Q: What does PBEsol on rescaled r2SCAN geometries give for the substitutional P-S pair (both on Cu sites) in Cu (copper) in Fm-3m (108-site supercell, 3.14 Å apart, on lattice sites 2.53 Å apart, sharing no host neighbours) (remark: the same calculation in r2SCAN missed its lab check on indium's pairs in Cu and Ag)?
A: The binding energy E<sub>b</sub> (positive values indicate an attractive interaction) is 0.092 eV.

Task: estimate the LAK on r2SCAN geometries result for an In atom (neighbours O at 2.09, 2.10, 2.18, 2.26 and 2.28 Å; nearest metal Ga at 2.92 Å; 2.17 Å from the defect) at an O vacancy (charge +1; the missing O was bonded to 1 In and 2 Ga; nearest metals Ga at 1.9 Å, In at 2.2 Å, Ga at 2.4 Å, Ga at 3.4 Å and Ga at 3.7 Å) in amorphous In-Ga-O with In:Ga = 1:5 (remark: not checked against measurements; a learned potential made the glass; the isotropic part lacks core polarization; this form is never the stable one in HSE06).
Answer: Fermi contact term for ¹¹⁵In 684 MHz, smallest-magnitude principal value of the ¹¹⁵In hyperfine tensor 654 MHz, intermediate-magnitude principal value of the ¹¹⁵In hyperfine tensor 658 MHz and largest-magnitude principal value of the ¹¹⁵In hyperfine tensor 740 MHz